Simulation summary

With hybrid DFT (HSE06), we obtain for 2H-CuAlO2 [P63/mmc] (+2.4% uniaxial strain along [11-20], other dimensions held) a mean distance to the nearest neighbour of 1.879 Å, a shortest distance from Cu to its first shell of neighbours of 1.871 Å and a longest distance from Cu to its first shell of neighbours of 1.871 Å.
Calculations on Ni2PtSi [Pmc21] (on the lattice of Ni2GeSi) with DFT (r2SCAN) (remark: doubtful: a control may not isolate what it is meant to, or may not be quite as described) yield a mean distance to the nearest neighbour of 2.325 Å and a mean distance from the Pt site to its 6 nearest neighbours of 2.572 Å.
Calculations on KBrCl6 [C2/m] (+3% shear strain between [100] and [010]) with DFT (r2SCAN) yield a mean distance to the nearest neighbour of 2.302 Å, a shortest distance from Cl to its first shell of neighbours of 2.015 Å and a longest distance from Cl to its first shell of neighbours of 2.401 Å.
With DFT (PBEsol), we obtain for Zr2SrBaO6 [R3m] (at 10 GPa) (remark: doubtful: the cell's symmetry or starting geometry may have kept it from a lower structure) a mean distance to the nearest neighbour of 2.204 Å, a shortest distance from Sr to its first shell of neighbours of 2.859 Å and a longest distance from Sr to its first shell of neighbours of 2.859 Å.
Calculations on alpha-nitrogen (N) with HSE06+D3 yield a mean distance to the nearest neighbour of 1.102 Å, a shortest distance from N to its first shell of neighbours of 1.102 Å and a longest distance from N to its first shell of neighbours of 1.102 Å.
Calculations on cubic SnNb3 (+2.4% uniaxial strain along [001], other dimensions held) with DFT (r2SCAN) yield a mean distance to the nearest neighbour of 2.710 Å, a shortest distance from Sn to its first shell of neighbours of 2.979 Å and a longest distance from Sn to its first shell of neighbours of 3.005 Å.
Calculations on RhKF6 [R-3] (+2% biaxial strain in the (10-10) plane, other dimensions held) with DFT (r2SCAN) yield a mean distance to the nearest neighbour of 1.991 Å, a shortest distance from K to its first shell of neighbours of 2.814 Å and a longest distance from K to its first shell of neighbours of 3.006 Å.
With hybrid DFT (HSE06), we obtain for Ga2S2Te [I41md] (+0.5% uniaxial strain along [100]) (remark: doubtful: the cell may not be fully relaxed) a mean distance to the nearest neighbour of 2.350 Å, a shortest distance from Ga to its first shell of neighbours of 2.298 Å, a longest distance from Ga to its first shell of neighbours of 2.563 Å and a mean transverse strain of -0.027 %.
Calculations on Co3Nb [Fm-3m] (on the lattice of NbCu3) with DFT (r2SCAN) yield a mean distance to the nearest neighbour of 2.574 Å and a mean distance from the Co site to its 8 nearest neighbours of 2.574 Å.
With DFT (r2SCAN), we obtain for Cu5AgNi2 [C2/m] (+3% uniaxial strain along [001], other dimensions held) a mean distance to the nearest neighbour of 2.508 Å, a shortest distance from Cu to its first shell of neighbours of 2.475 Å and a longest distance from Cu to its first shell of neighbours of 2.713 Å.
With DFT (r2SCAN), we obtain for a freestanding sheet of MoReTe4 a mean distance to the nearest neighbour of 2.691 Å, a height between the outermost atoms of 4.004 Å, a lattice constant a of 3.450 Å, a lattice constant b of 6.361 Å and a mean distance from the Re site to its 8 nearest neighbours of 2.778 Å.
Calculations on SnMgAg2STe3 [Cc] (on the lattice of Ag2CdSnSTe3) with DFT (r2SCAN) yield a mean distance to the nearest neighbour of 2.616 Å and a mean distance from the Mg site to its 4 nearest neighbours of 2.742 Å.
Calculations on MnAg2GeS4 [I-4] (spins 120° spiral) with DFT (PBEsol) yield a mean distance to the nearest neighbour of 2.321 Å.
With r2SCAN+D3(BJ), we obtain for C4H4TlI3N2 [P-1] (+1.5% uniaxial strain along [010], other dimensions held) a mean distance to the nearest neighbour of 1.572 Å, a shortest distance from N to its first shell of neighbours of 1.330 Å and a longest distance from N to its first shell of neighbours of 1.334 Å.
Calculations on Cr2C [I4/mcm] (on the lattice of Cr2B) with DFT (PBEsol) yield a mean distance to the nearest neighbour of 2.147 Å and a mean distance from the C site to its 10 nearest neighbours of 2.153 Å.
Calculations on NiMo7 [Im-3m] (on the lattice of Ta7Ni) with DFT (PBEsol) yield a mean distance to the nearest neighbour of 2.791 Å and a mean distance from the Mo site to its 8 nearest neighbours of 2.791 Å.
Calculations on β-GaS [P63/mmc] (+2.25% shear strain between [11-20] and [1-100]) with HSE06+D3 yield a mean distance to the nearest neighbour of 2.320 Å, a shortest distance from S to its first shell of neighbours of 2.320 Å and a longest distance from S to its first shell of neighbours of 2.335 Å.
With DFT (r2SCAN), we obtain for Zn3Pt2SrBa [Cm] (on the lattice of BaSrPt2Al3) a mean distance to the nearest neighbour of 2.800 Å and a mean distance from the Zn site to its 6 nearest neighbours of 2.666 Å.
With DFT (PBEsol), we obtain for ZrUCsTe5 [Pmma] (+1.5% shear strain between [001] and [010]) a mean distance to the nearest neighbour of 3.075 Å, a shortest distance from Zr to its first shell of neighbours of 2.890 Å and a longest distance from Zr to its first shell of neighbours of 3.099 Å.
With hybrid DFT (HSE06), we obtain for MoAg2LiO3F3 [R3] (on the lattice of Na2LiMoO3F3) a mean distance to the nearest neighbour of 1.944 Å and a mean distance from the Ag site to its 6 nearest neighbours of 2.400 Å.
With DFT (r2SCAN), we obtain for PdLa4O7 [C2/m] (-4.5% uniaxial strain along [100], other dimensions held) a mean distance to the nearest neighbour of 2.212 Å, a shortest distance from O to its first shell of neighbours of 1.989 Å and a longest distance from O to its first shell of neighbours of 2.451 Å.
With DFT (PBEsol), we obtain for Co2Ni3 [Cmmm] (on the lattice of Rh3Co2) a mean distance to the nearest neighbour of 2.451 Å and a mean distance from the Ni site to its first shell of neighbours of 2.647 Å.
Calculations on Ca2Pt2Hg [Immm] (on the lattice of Ca2Pt2Zn) with DFT (r2SCAN) yield a mean distance to the nearest neighbour of 2.750 Å and a mean distance from the Hg site to its 4 nearest neighbours of 2.633 Å.
Calculations on Zn4NaAs3 [R-3m] (+1.6% uniaxial strain along [11-20], other dimensions held) with hybrid DFT (HSE06) yield a mean distance to the nearest neighbour of 2.560 Å, a shortest distance from Zn to its first shell of neighbours of 2.455 Å and a longest distance from Zn to its first shell of neighbours of 2.651 Å.